First-principles data

compound; system; theory; remark; result
bare α-Al2O3(1-102); "etch step *OH + *OH → *O + H2O(g) (H2O forming from OH and a neighbouring OH; once the site has reacted with 2 HF), 1.22 nm² cell"; HSE06-D3(BJ)//r²SCAN+rVV10; the initial surface may have a lower form; "calculated gap of the thin slab with its surface states (before the step) 5.72 eV; highest occupied level of the slab (before the step, relative to vacuum) -7.87 eV; lowest unoccupied level of the slab (before the step, relative to vacuum) -2.16 eV"
Ge(111) surface with each topmost Ge atom bonded to one H atom; "etch step Cl2(g) → Cl (on a further Ge) + Cl (on a further Ge), with the surface's Ge-Ge and Ge-Ge parted, and Ge-H formed (the first reaction of Cl2 near the Ge-Ge back bond of (*Ge)GeCl3; once the site has reacted with 2 HCl), computational cell spanning 1.25 nm² in the surface plane"; HSE06-D3(BJ)//r²SCAN+rVV10; its k-points omit Γ, so the gap may be too wide; "calculated gap of the thin slab with its surface states (before the step) 1.43 eV; highest occupied level of the slab (before the step, relative to vacuum) -5.59 eV; lowest unoccupied level of the slab (before the step, relative to vacuum) -4.16 eV; calculated gap of the thin slab with its surface states (with the products adsorbed) 1.17 eV"
fluorinated β-Ga2O3(010) with 2.9 terminal F and 8.7 μ-F per nm²; etch step HCl(g) → Cl (on 1 Ga) + H (on 1 O) (HCl splitting its H-Cl bond, starting over Ga and O), computational cell spanning 1.37 nm² in the surface plane; HSE06-D3(BJ)//r²SCAN+rVV10; the surface is metastable, as it has a lower form; "calculated gap of the thin slab with its surface states (before the step) 4.51 eV; highest occupied level of the slab (before the step, relative to vacuum) -9.85 eV; lowest unoccupied level of the slab (before the step, relative to vacuum) -5.34 eV; calculated gap of the thin slab with its surface states (at the transition state) 4.48 eV; calculated gap of the thin slab with its surface states (with the products adsorbed) 3.63 eV"
α-cristobalite SiO2 cut along the (101) plane and hydroxylated to 4.9 Q³ Si–OH groups per nm²; "etch step (*O)2(*S)SiF + HF(g) + NH3(g) → (*O)2SiF2 + *SH + NH3(g) (HF breaking the Si-S back bond, with NH3 as the proton's relay; S in place of one of the site's O neighbours), computational cell spanning 1.63 nm² in the surface plane"; r²SCAN+rVV10; -; "calculated gap of the thin slab with its surface states (before the step) 5.68 eV; calculated gap of the thin slab with its surface states (after the step, with any gaseous product gone) 5.69 eV"
adsorbate-free Si0.5Ge0.5(100)-p(2×2) (buckled dimers); etch step ClF3(g) → ClF (near the surface, with no covalent bond to it) + F (on 1 Ge) + F (on 1 Si) (ClF3 breaking its Cl-F bond), computational cell spanning 1.22 nm² in the surface plane; r²SCAN+rVV10; "a lower product lies off this path; its k-points omit Γ, so the gap may be too wide; one random arrangement of the alloy"; calculated gap of the thin slab with its surface states (with the products adsorbed) 0.56 eV
(110) face of GaSb with no preadsorbed species; "etch step *GaCl + HCl(g) → *GaCl-Cl + H (on 1 Sb) (HCl splitting its H-Cl bond; once the site has reacted with 1 HCl), computational cell spanning 1.58 nm² in the surface plane"; HSE06-D3(BJ)//r²SCAN+rVV10; "its k-points omit Γ, so the gap may be too wide; the saddle covers only a later part of the step"; calculated gap of the thin slab with its surface states (at the transition state) 1.66 eV
H-covered Si(001)-2×1; neutral Al atom on Si's site, 2.36 nm² cell; HSE06-D3(BJ)//r²SCAN+rVV10; "its electronic state is in doubt; its k-points omit Γ, so the gap may be too wide"; "calculated gap of the thin slab with its surface states (with Al in the top atomic layer) 0.29 eV; highest occupied level of the slab (with Al in the top atomic layer, relative to vacuum) -5.41 eV; lowest unoccupied level of the slab (with Al in the top atomic layer, relative to vacuum) -5.11 eV; calculated gap of the thin slab with its surface states (with Al in the third atomic layer (between the dimer rows)) 0.18 eV; highest occupied level of the slab (with Al in the third atomic layer (between the dimer rows), relative to vacuum) -5.35 eV; lowest unoccupied level of the slab (with Al in the third atomic layer (between the dimer rows), relative to vacuum) -5.17 eV"
amorphous Si3N4 with NH2 and NH surface densities of 4.3 and 4.3 nm⁻²; etch step (*N)3SiF + HF(g) + HF(g) → (*N)2SiF2 + *NH + HF(g) (HF breaking the Si-N back bond, with a second HF as the proton's relay), Si site with initial bond lengths Si-F 1.60 Å and Si-N 1.73, 1.76, 1.78 Å, breaking the 1.78 Å bond, 1.16 nm² cell; HSE06-D3(BJ)//r²SCAN+rVV10; "its edge-sharing tetrahedra may be unusually reactive; one patch of a glass that a learned potential made; one site of one small amorphous model; the surface is metastable, as it has a lower form"; "calculated gap of the thin slab with its surface states (after the step, with any gaseous product gone) 4.62 eV; highest occupied level of the slab (after the step, with any gaseous product gone, relative to vacuum) -5.64 eV; lowest unoccupied level of the slab (after the step, with any gaseous product gone, relative to vacuum) -1.02 eV"